First-principles data

MACE-MPA-0 (machine-learned potential) gives Mo₂NiAs (P2₁/m, No. 11) (remark: without LO-TO splitting) a top zone-centre optical mode of 223 cm-1. HSE06 gives LiGeBiSe₃ (P3m1, No. 156) a calculated bandgap of 1.35 eV. r2SCAN gives ordered Cd₀.₂Zn₀.₈O (Immm, No. 71) (same cell size and shape as MgZn₄O₅) a calculated direct band gap of 1.329 eV. PBEsol gives Ta₄TiV₃Fe₄ (P2/m, No. 10) a Debye characteristic temperature from elastic data of 381.0 K. PBEsol predicts that PbAl2HfO6 (Amm2) has an ε_s of 22.8. PBEsol gives TiCu3 (Pm-3m) (remark: without LO-TO splitting) a top zone-centre optical mode of 239 cm-1. GFN1-xTB (tight binding) gives Ag3CuBr8 (R-3m) (at 2 GPa) an average volume per atom of 24.7 Å³/atom. HSE06 gives LaMnSbO6 (P312) (-1% biaxial strain in the (0001) plane) a calculated bandgap of 4.19 eV. rVV10 predicts that NbWMoSe₆ (Cm, No. 8) (3 GPa) has an average volume per atom of 20.5 Å³/atom. PBEsol gives Sc₂SSe₂ (I4₁md, No. 109) (2 GPa) an average volume per atom of 29.1 Å³/atom. SevenNet-0 (machine-learned potential) predicts that TiNb₂Ru₄Al (R-3m, No. 166) (biaxially strained by +1% in the (0001) plane) has a ΔE vs. the undeformed cell of 1.746 meV per atom and an avg. in-plane stress (+ = tension) of 1.810 GPa. HSEsol predicts that La₅Sc₃Sb₈ (R-3m, No. 166) has a calculated bandgap of 0.00 eV. LDA gives CrV₂MoN₄ (P-3m1, No. 164) (biaxially strained by +2% in the (0001) plane) a DOS within ~0.2 eV of E_F of 0.414 states/eV per atom. PBEsol+D3 gives Mg₆SSeTe₄ (P3m1, No. 156) an average electron effective mass of 0.23 m_e. r2SCAN gives ordered Zr₀.₅Ti₀.₅N (C2/m, No. 12) a distance from titanium to the closest atom in its first coordination shell of 2.128 Å and a distance from Ti to its farthest first-shell neighbor of 2.279 Å. PBEsol gives MoGe2 (P6222) (+0.75% biaxial strain in the (0001) plane) a ΔE vs. the undeformed cell of 1.653 meV per atom and an avg. in-plane stress (+ = tension) of 2.345 GPa.